r²SCAN run on Hf2TiNi4Sb4 (space group I-42m) finished: average electron effective mass = 0.94 m₀